First-principles data

amorphous mixed oxide of indium, gallium and zinc in the atomic proportions 4:1:1, O atom (bonded to 2 In, 1 Ga and 1 Zn; 3.49 Å from the defect) at an O vacancy (charge 0; the missing O was bonded to 2 In, 1 Ga and 1 Zn; nearest metals Zn at 1.7 Å, Ga at 2.0 Å, In at 2.4 Å, In at 2.6 Å and Ga at 3.2 Å) | LAK on r2SCAN geometries (remark: such values missed their lab check; a learned potential made the glass) | nuclear quadrupole coupling constant C_Q of ¹⁷O: 2.33 MHz